hydroxylated (001) face of monoclinic-phase HfO$_2$ bearing 7.6 bridging OH groups per square nanometer, surface O atom (bonded to 2 Hf, and to Al of the adsorbate; 0.2 Å below the adsorbate-free surface's top heavy atom) beside the adsorbed product of the step O-H* + AlCl3 → O-AlCl2* + HCl, areal coverage of 0.95 per square nanometer; PBEsol ΔSCF on r²SCAN+rVV10 geometries (remark: its lab check passed, but had no case like this; the product may have lower forms); E$_B$(O 1s) (adsorbate-free surface E$_{vac}$ = 0, calibrated to one experimental line) 535.85 eV; O 1s core-level shift with respect to the substrate line 0.44 eV
amorphous SiO$_2$ bearing 4.1 OH groups per square nanometer, O atom (in C2H5OSb; bonded to C and Sb) of the adsorbed product of the step O-H* + O-Sb(OEt)2* → (O)2Sb(OEt)* + EtOH (earlier: Sb(OEt)3 binds at O-H and loses OEt as EtOH), areal coverage of 0.69 per square nanometer; PBEsol ΔSCF on r²SCAN+rVV10 geometries (remark: its lab check passed, but had no case like this; one small patch, and a learned potential made the glass; the surface is metastable, as it has a lower form; the product may have lower forms; less sure, as electrons probably drifted into a level that the hole pulls down); E$_B$(O 1s) (adsorbate-free surface E$_{vac}$ = 0, calibrated to one experimental line) 537.12 eV; O 1s core-level shift with respect to the substrate line -1.04 eV